Simulation summary

We ran optB88-vdW on Al3Co (space group Pm-3m) and found that its density of states within about 0.4 eV of the Fermi level is 0.418 states/eV per atom, its shear modulus (Hill average) is 59.17 GPa, its Young's modulus (Hill average) is 153.2 GPa, its highest zone-centre vibration of the computed cell is 386.6 cm⁻¹, its energy of mixing from Al and Co in the Fm-3m structure is -225.4 meV/atom and its Poisson's ratio (Hill average) is 0.295. We ran r2SCAN on Fe substituting for Co in YCo2B2 (space group I4/mmm) (1 in 10) and found that its density of states within about 0.4 eV of the Fermi level is 0.366 states/eV per atom.